{"formula": "baddeleyite-type hafnium oxide", "case": "complex formed by Ta incorporated on the Hf sublattice and Al incorporated on the Hf sublattice (Ta_{Hf}–Al_{Hf}), global-minimum configuration found for each charge state", "xc": "DD-r²SCAN", "remark": "the pair may not be bound; not checked against measurements", "relaxation volume of the defect with charge -2, electron chemical potential at the VBM [Å^3]": 0.3, "charge-state -2 relaxation volume, Fermi level pinned to the conduction band edge [Å^3]": -2.2}